Calculated properties

formula	symmetry	case	method	result
Ag2HgSiSSe3	Cm, monoclinic	-	HSE06 hybrid DFT	calculated smallest direct gap 1.190 eV
gallium niobate	C2/m, monoclinic	ε_biax = +0.75% in the (001) plane	DFT (PBEsol)	static dielectric constant 16.9
marcasite iron(II) disulfide	-	2 GPa	B1WC	calculated smallest direct gap 2.818 eV
WTi3Si3Ge	Pm	-	r2SCAN meta-GGA	density of states within about 0.2 eV of the Fermi level 0.467 states/eV per atom